Crystal & Space group & Case & Functional & Remark & Energy of substitution [eV] \\
\hline
Ge2Sb4SeTe7 & P1 & point defect Bi_Sb (site 3 of 4), 1-in-8 replacement & optB88-vdW & doubtful: it includes the strain energy of another functional's geometry & -0.2 \\
GeSi5C6 & P3m1 & B substituting for C (site 5 of 6), 1 in 24 & PET-OMat-S (machine-learned potential) & - & 1.9 \\
Al6PAs2Sb3 & P3m1 & point defect Si_Sb (site 3 of 3), 1-in-12 replacement & r2SCAN & - & 0.9 \\
GaAg2Li & Fm-3m & point defect Si_Ga, 1-in-8 replacement & PET-OMAD-S (machine-learned potential) & - & 0.3 \\
Pd3PtTe4Se4 & P3m1 & point defect Cl_Se (site 2 of 4), 1-in-12 replacement & PBE & - & -0.1 \\
Zr2Hf3Se10 & P-3m1 & point defect Sb_Se (site 1 of 5), 1-in-30 replacement & PBE+D3(BJ) & - & 2.5 \\
Ca3CdO4 & Cmmm & P substituting for O (next to 5 Ca and 1 Cd), 1 in 16 & PBE & doubtful: it includes the strain energy of another functional's geometry & 6.5 \\
W2Si3C5 & R3m & B substituting for Si (site 2 of 3), 1 in 12 & BLYP & doubtful: it includes the strain energy of another functional's geometry & 1.1 \\